[r2SCAN+rVV10//rev-vdW-DF2] Al(CH₃)₃ on acac-precovered Ru(101̄5) (1.8 acac/nm²), 1.69 nm² cell, acac: acetylacetonate (remark: the same calculation in rev-vdW-DF2 missed its lab check on clean surfaces): binding energy to the surface (negative if bound) = -3.09 eV
[r2SCAN+rVV10//rev-vdW-DF2] CH₂C(OH)CHCO on Rh(100) (remark: the same calculation in rev-vdW-DF2 missed its lab check): binding energy to the surface (negative if bound) = -4.05 eV, formation energy relative to CH₄(g), H₂O(g) and H₂(g) = 3.77 eV
[rev-vdW-DF2] MoI₄ adsorbed on Mo(110) with an O precoverage of 10.7 nm⁻², 1.12 nm² cell (remark: this method missed its lab check on clean surfaces; the layer rearranges into a higher form than its reference, and a lower one may exist; it may split as it lands; the layer has a lower arrangement that the search missed): binding energy to the surface (negative if bound) = -3.52 eV
[RPBE//rev-vdW-DF2] CH₂CHCH₂-precovered Ir(111) (1.9 CH₂CHCH₂ per nm²) with adsorbed NH₃, 1.03 nm² cell (remark: the same calculation in rev-vdW-DF2 missed its lab check on clean surfaces): binding energy to the surface (negative if bound) = -0.40 eV, weakening of adsorption relative to the clean surface (positive if weaker) = 0.34 eV